Computed values

Crystal & Symmetry & System & Method & Remark & Result \\
\hline
Ni2Ga2Si & C2/m & - & DFT-HSE06 & - & average DOS within approximately ±0.4 eV of the Fermi level 0.199 states/eV per atom \\
Zr2CO & P4mm, No. 99 & - & vdW-DF-cx & - & average DOS within approximately ±0.4 eV of the Fermi level 0.319 states/eV per atom \\
Sn8RhRu3 & P422, No. 89 & +2% biaxial strain in the (100) plane & rev-vdW-DF2 & - & average DOS within approximately ±0.4 eV of the Fermi level 0.566 states/eV per atom \\
Sn2AuAg3Pd6 & Cm, No. 8 & - & DFT-r2SCAN & - & average DOS within approximately ±0.4 eV of the Fermi level 0.292 states/eV per atom; maximum zone-centre vibrational frequency of the computational cell 192.8 1/cm; mixing energy relative to Pd3Ag2Sn and Pd3Au2Sn in the Cmmm structure -4.195 meV atom⁻¹ \\
Ir2PdIn2Ga & I4mm & - & DFT-HSE06 & - & average DOS within approximately ±0.4 eV of the Fermi level 0.192 states/eV per atom; mixing energy relative to Ir2PdGa3 and Ir2PdIn3 in the P4/mmm structure 28.53 meV atom⁻¹ \\
Y2GaP & C2/m & - & DFT-HSE06 & - & average DOS within approximately ±0.4 eV of the Fermi level 0.363 states/eV per atom; maximum zone-centre vibrational frequency of the computational cell 307.3 1/cm \\
AlGaCdZnCa & C2, No. 5 & - & DFT-HSE06 & - & average DOS within approximately ±0.4 eV of the Fermi level 0.273 states/eV per atom; maximum zone-centre vibrational frequency of the computational cell 273.6 1/cm \\
AlNiCo2NbTi & C2/m, No. 12 & - & DFT-PBEsol & - & average DOS within approximately ±0.4 eV of the Fermi level 0.927 states/eV per atom; maximum zone-centre vibrational frequency of the computational cell 390.1 1/cm \\
K3Ga3SeS2Te3 & P1 & - & rVV10 & - & average DOS within approximately ±0.4 eV of the Fermi level 0.148 states/eV per atom \\
vanadium disulfide & R-3m, No. 166 & - & rVV10 & - & average DOS within approximately ±0.4 eV of the Fermi level 0.619 states/eV per atom; degree of spin polarisation around E_F 5.70 %; maximum zone-centre vibrational frequency of the computational cell 403.2 1/cm; largest atomic spin magnetic moment 0.517 μB \\
rhombohedral perovskite CuLaO3 & - & - & DFT-HSE06 & - & average DOS within approximately ±0.4 eV of the Fermi level 0.184 states/eV per atom \\
ReMnNb10 & I4/mmm, No. 139 & - & DFT-r2SCAN & - & average DOS within approximately ±0.4 eV of the Fermi level 0.922 states/eV per atom; maximum zone-centre vibrational frequency of the computational cell 252.0 1/cm; mixing energy relative to Nb5Mn and Nb5Re in the P4/mmm structure 3.807 meV atom⁻¹ \\
Zr2Sn & P4/nmm & - & HSE12s & - & average DOS within approximately ±0.4 eV of the Fermi level 0.680 states/eV per atom \\
Ga2InN2Sb & P1, No. 1 & - & TPSS & - & average DOS within approximately ±0.4 eV of the Fermi level 0.188 states/eV per atom \\
VTa2C3 & P4/nmm, No. 129 & - & DFT-r2SCAN & - & average DOS within approximately ±0.4 eV of the Fermi level 0.407 states/eV per atom \\
Ta3ZnB8 & P6/mmm, No. 191 & - & DFT-HSE06 & - & average DOS within approximately ±0.4 eV of the Fermi level 0.200 states/eV per atom \\
Pd4Ge & P2/m, No. 10 & - & optB86b-vdW & - & average DOS within approximately ±0.4 eV of the Fermi level 0.516 states/eV per atom \\
GaFe3Si2 & P6/mmm, No. 191 & +1.6% biaxial strain in the (0001) plane, other dimensions held & DFT (LDA) & - & average DOS within approximately ±0.4 eV of the Fermi level 0.617 states/eV per atom; largest atomic spin magnetic moment 1.470 μB \\
Ga2AgCuPt4 & Cmmm, No. 65 & - & DFT-r2SCAN & - & average DOS within approximately ±0.4 eV of the Fermi level 0.240 states/eV per atom; maximum zone-centre vibrational frequency of the computational cell 218.4 1/cm \\
TiCoS2 & P-31m & - & r2SCAN+rVV10 & - & average DOS within approximately ±0.4 eV of the Fermi level 0.418 states/eV per atom; degree of spin polarisation around E_F 83.36 %; largest atomic spin magnetic moment 1.940 μB \\
half-Heusler CuMgSb & - & - & DFT-HSE06 & - & average DOS within approximately ±0.4 eV of the Fermi level 0.091 states/eV per atom \\
CsCl-type TlLa & - & - & DFT-r2SCAN & - & average DOS within approximately ±0.4 eV of the Fermi level 0.767 states/eV per atom \\
AgKN2S6 & R3m, No. 160 & - & SOGGA & - & average DOS within approximately ±0.4 eV of the Fermi level 0.424 states/eV per atom \\
Si3Sb4 & P63/m, No. 176 & - & BEEF-vdW & doubtful & average DOS within approximately ±0.4 eV of the Fermi level 0.337 states/eV per atom \\